DFT results

Calculations on a sheet of BN (space group Fmm2) (1 layer) with revPBE yield an E_vac − E_CBM of 1.09 eV. Measurements on BN (cubic, F-43m) find an electron affinity of -0.3 eV.
Calculations on the ZnCdO2 (11-20) surface (space group #156) (film 8.4 angstroms in thickness) with GGA-PBEsol yield an E_vac − E_CBM of 5.03 eV.
Calculations on the zinc-blende SnGe (110) surface (H-capped slab of thickness 6.5 Å) with vdW-DF-cx yield an E_vac − E_CBM of 3.76 eV.
Calculations on the ZrSiC2 (11-20) surface (space group #160) (film 6.6 angstroms in thickness) with PBE+rVV10L yield an E_vac − E_CBM of 2.94 eV.
Calculations on the α-magnesium hydride (100) surface (film 15.6 angstroms in thickness) with r²SCAN+D3(BJ)-ATM yield an E_vac − E_CBM of 2.48 eV.
With AM05, we obtain for a two-dimensional (2D) nanosheet of AuBr (gold monobromide) an E_vac − E_CBM of 2.98 eV.
With rSCAN, we obtain for a sheet of PbSnO2 an E_vac − E_CBM of 2.06 eV.
Calculations on the CdCaS2O8 (010) surface (space group #38) (film 3.5 angstroms in thickness) with vdW-DF2 yield an E_vac − E_CBM of 4.42 eV.
With DFT-LDA, we obtain for the SiSn (010) surface (space group #38) (H-capped slab of thickness 16.9 Å) an E_vac − E_CBM of 3.75 eV.
Calculations on a (100) film of BaHCl (about 9 Å thick, with Ca for the outermost Ba) with PBE0@PBE yield an E_vac − E_CBM of 1.16 eV.
Calculations on a two-dimensional (2D) nanosheet of MoW2S4Se2 with AM05 yield an E_vac − E_CBM of 3.95 eV.
With r2SCAN meta-GGA, we obtain for a (110) thin film of ZnSnSb2 (zinc tin antimonide) (approximately 9 Å thick) an E_vac − E_CBM of 4.50 eV.
Calculations on a (001)-oriented surface of BiPO4 (bismuth(III) phosphate) (space group #63) (film 10.8 angstroms in thickness) with WC yield an E_vac − E_CBM of 3.36 eV.
With GGA-PBEsol, we obtain for the (100) surface of Al3As2Bi (space group I-4m2) (10.4 Å film) an E_vac − E_CBM of 4.50 eV.
With PBE+D3(BJ), we obtain for the (0001) surface of β-Sn3N4 (space group P63/m) (3.5 Å film) an E_vac − E_CBM of 4.73 eV.
With r²SCAN+rVV10, we obtain for a two-dimensional (2D) nanosheet of GaTlSeTe (space group #156) (1L) (remark: doubtful) an E_vac − E_CBM of 3.78 eV.
Calculations on a (001)-oriented surface of HfZrO4 (HZO) (space group #4) (film 15.9 angstroms in thickness) with HSE06@PBE yield an E_vac − E_CBM of 1.32 eV.
Calculations on a (110)-oriented surface of Si (silicon) (H-capped slab of thickness 5.8 Å) with GGA-PBEsol yield an E_vac − E_CBM of 3.45 eV.
With r2SCAN meta-GGA, we obtain for the Na3K2Cl5 (100) surface (space group #139) (film 8.4 angstroms in thickness) an E_vac − E_CBM of 1.22 eV.
Calculations on the SrSiN2 (010) surface (space group #14) (film 3.6 angstroms in thickness) with HSE06@PBE yield an E_vac − E_CBM of 1.47 eV.
Calculations on neutral V_N in a sheet of AlN (aluminum nitride) (supercell of 32 atoms) with r2SCAN meta-GGA yield an E_vac − E_CBM of 2.43 eV.
Calculations on a sheet of WSeTe (space group P63mc) (1 layer) with HSE06@PBE (remark: doubtful) yield an E_vac − E_CBM of 2.89 eV.
Calculations on a sheet of Ga4Te3Se with GGA-PBEsol (remark: doubtful) yield an E_vac − E_CBM of 4.11 eV.
Calculations on the InGa2AsSb2 (11-20) surface (space group #156) (film 6.5 angstroms in thickness) with GGA-PBEsol yield an E_vac − E_CBM of 4.63 eV.